{"formula": "AlSbO₃", "sg": "R3̄", "xc": "r2SCAN+rVV10 with independent particles and G0W0's gap", "electronic permittivity by independent particles": 3.38}
{"formula": "defect stannite CdIn₂Te₄", "xc": "r2SCAN+rVV10 with independent particles and r2SCAN+rVV10's gap", "electronic permittivity by independent particles": 9.15, "spread of the onset of absorption between polarisations [eV]": 0.22}